Computed values

- amorphous Y53Hf47 oxide: r2SCAN+rVV10 (remark: a learned potential made the glass) density 7.107 g/cm³, Young's modulus 126.365 GPa, mean coordination of the cations 6.324, mean bond length 2.206 Å, formation energy -3.799 eV/atom
- melt-quenched amorphous YTaAlOx (Y:Ta:Al = 50:34:16): r2SCAN+rVV10 (remark: a learned potential made the glass) density 6.203 g/cm³, Young's modulus 111.360 GPa, mean coordination of the cations 6.033, mean bond length 2.148 Å, formation energy -3.487 eV/atom
- melt-quenched amorphous SiBOx (Si:B = 86:14): r2SCAN+rVV10 (remark: a learned potential made the glass) density 2.17 g/cm³
- melt-quenched amorphous Al-Hf-O-N (cation ratio Al:Hf = 50:50, N/(N+O) = 0.18): r2SCAN+rVV10 (remark: a learned potential made the glass) density 6.87 g/cm³